Simulation summary

- Mg5AgAu6 (space group Immm): r2SCAN ΔEf -0.53 eV per atom
- K₄Au₂BiAs (space group Amm2, #38): r2SCAN+rVV10 ΔEf -0.54 eV per atom
- FeIF₃ (space group P2₁/c, #14): r2SCAN+U ΔEf -1.94 eV per atom
- Fr₂SnCl₄ (space group I4/mmm, #139): r2SCAN+rVV10 ΔEf -1.84 eV per atom
- In₃Ga₇Sn₂ (space group P2/m, #10): r2SCAN ΔEf 0.14 eV per atom
- Ag7Se (space group Fm-3m): r2SCAN ΔEf 0.05 eV per atom
- La₃CuSi₂ (space group Pnma, #62): r2SCAN ΔEf -0.64 eV per atom
- Nb2In (space group I4/mmm): r2SCAN ΔEf -0.05 eV per atom